## alpha-quartz SiO2 (P3221), Ge on Si's site next to interstitial O, charge +1, spin 1/2, about C1 symmetry, nucleus: O with 1 O at 1.31 Å and 1 Si at 1.76 Å, part of the defect, 1.31 Å from the atom with the most spin
HSE06 results
isotropic ¹⁷O hyperfine coupling a: -45.5 MHz
axial ¹⁷O hyperfine coupling b (A∥ = a + 2b): -81.6 MHz
quadrupole coupling eQVzz/h of ¹⁷O: -13.4 MHz
field-gradient asymmetry η: 0.77
net spin on the atom (in its Voronoi cell): 0.446 electrons
net s spin on the atom (in its PAW sphere): 0.008 electrons